Sc6FeZn5 (001) [Immm] (film thickness 6.9 Å) was studied in hybrid DFT (HSE06) (remark: doubtful: it includes the strain energy of another functional's geometry), where its surface energy equals 1.42 J/m².

Within DFT (r2SCAN), Ga3Al2NP4 (010) [Cm] (film thickness 7.5 Å) is found to have a surface energy of 0.86 J/m².

The (10-10) surface of Ca3Ag3As2Sb [P-62m] (12.5 Å film) was studied in DFT (LDA) (remark: doubtful: it includes the strain energy of another functional's geometry), where its surface energy equals 1.06 J/m².

ordered Ge0.5Si0.5O2 (001) [P-421m] (film thickness 5.6 Å) was studied in DFT (LDA) (remark: doubtful: it includes the strain energy of another functional's geometry), where its surface energy equals 1.71 J/m².

The (001) surface of ScTiP [P4/nmm] (14.1 Å film) was studied in rev-vdW-DF2 (remark: doubtful: it includes the strain energy of another functional's geometry), where its surface energy equals 1.41 J/m².

CaRuGa2 (100) [Pnma] (film thickness 11.0 Å) was studied in hybrid DFT (HSE06) (remark: doubtful: it includes the strain energy of another functional's geometry), where its surface energy equals 1.33 J/m².

Within PET-MAD-S 1.6 (machine-learned potential), ScIrGa2 (110) [Cmcm] (film thickness 11.5 Å) is found to have a surface energy of 1.95 J/m².

La2NiAl4Ge2 (101) [I4/mmm] (film thickness 8.3 Å) was studied in DFT-PBEsol, where its surface energy equals 1.26 J/m².

The (100) surface of Sr4Au2N [I4/mmm] (10.1 Å film) was studied in rev-vdW-DF2 (remark: doubtful: it includes the strain energy of another functional's geometry), where its surface energy equals 0.54 J/m².

Within DFT-PBEsol, CsCuF3 (100) [P4/mbm] (film thickness 9.7 Å) (remark: doubtful) is found to have a surface energy of 0.23 J/m².

Within HSE12s, CoCu8 (001) [I4/mmm] (film thickness 5.3 Å) (remark: doubtful: it includes the strain energy of another functional's geometry) is found to have a surface energy of 1.32 J/m².

Within optB88-vdW, Nb2Mo3Si10 (010) [Fmmm] (film thickness 8.0 Å) (remark: doubtful: it includes the strain energy of another functional's geometry) is found to have a surface energy of 2.14 J/m².

The (10-10) surface of Y3PTe2 [P-3m1] (3.6 Å film) was studied in PET-OMat-S (machine-learned potential), where its surface energy equals 0.88 J/m².

Ta2Nb2CN3 (11-20) [P-3m1] (film thickness 6.1 Å) was studied in hybrid DFT (HSE06) (remark: doubtful: it includes the strain energy of another functional's geometry), where its surface energy equals 2.56 J/m².

YbAu2Si2 (100) [I4/mmm] (film thickness 4.3 Å) was studied in HSE03 (remark: doubtful: it includes the strain energy of another functional's geometry), where its surface energy equals 1.01 J/m².

The (110) surface of Sc2HfIn [P4/mmm] (6.9 Å film) was studied in DFT-PBEsol, where its surface energy equals 1.37 J/m².

Within MACE-MPA-0 (machine-learned potential), La2Ni2Ga (010) [C2/c] (film thickness 5.5 Å) is found to have a surface energy of 0.81 J/m².

Within r²SCAN+rVV10, Ba5AuAg4 (110) [P4/mmm] (film thickness 11.3 Å) is found to have a surface energy of 0.59 J/m².

Within DFT (r2SCAN), YScAg4 (110) [P4/mmm] (film thickness 10.1 Å) is found to have a surface energy of 1.08 J/m².

The (100) surface of HfZr5C4 [C2/m] (6.9 Å film) was studied in DFT-PBEsol, where its surface energy equals 1.58 J/m².

Within hybrid DFT (HSE06), the (110) surface of In2Te [C2/m] (12.4 Å film) (remark: doubtful: it includes the strain energy of another functional's geometry) is found to have a surface energy of 0.25 J/m².

The (10-11) surface of CoPt2Cu2 [R-3m] (9.2 Å film) was studied in EAM (force field), where its surface energy equals 2.45 J/m².

LiRhS2 (10-10) [P-3m1] (film thickness 6.2 Å) was studied in DFT (r2SCAN), where its surface energy equals 0.96 J/m².

Within r²SCAN+SOC, the (001) surface of InI2 [Pnna] (5.5 Å film) (remark: doubtful: it includes the strain energy of another functional's geometry) is found to have a surface energy of 0.04 J/m².

Mg3YSc3 (0001) [P63/m] (film thickness 13.1 Å) was studied in PET-OMAD-S (machine-learned potential), where its surface energy equals 1.00 J/m².

Within DFT (r2SCAN), RuRh3Co2 (11-20) [P3m1] (film thickness 5.3 Å) is found to have a surface energy of 2.58 J/m².

Within PET-OMat-S (machine-learned potential), Y2RuFe3 (10-10) [P63/mmc] (film thickness 13.1 Å) is found to have a surface energy of 1.22 J/m².

NiTi (001) [Pnma] (film thickness 10.1 Å) was studied in DFT (LDA) (remark: doubtful: it includes the strain energy of another functional's geometry), where its surface energy equals 2.44 J/m².

The (100) surface of Ca2CuFeO3S [P4/nmm] (9.4 Å film) was studied in SevenNet-l3i5 (machine-learned potential), where its surface energy equals 0.71 J/m².

The (10-10) surface of rhombohedral Ni3Se2 [R32] (6.9 Å film) was studied in MACE-MPA-0 (machine-learned potential), where its surface energy equals 0.81 J/m².

Within r²SCAN+rVV10, Co4Pt5Zn (110) [P4/mmm] (film thickness 3.8 Å) (remark: doubtful: it includes the strain energy of another functional's geometry) is found to have a surface energy of 2.39 J/m².

Sc5SiS5 (100) [C2/m] (film thickness 11.0 Å) was studied in DFT-PBEsol, where its surface energy equals 1.61 J/m².